Calculated properties

Within r2SCAN, tetragonal CoRh in P4/mmm is found to have a log-log slope of magnetic moment versus volume of 0.48 and an incompressibility K of 225 GPa. TaVIrPt in Pmmm was studied in r2SCAN, where its log-log slope of magnetic moment versus volume equals 3.54 and its incompressibility K equals 257 GPa.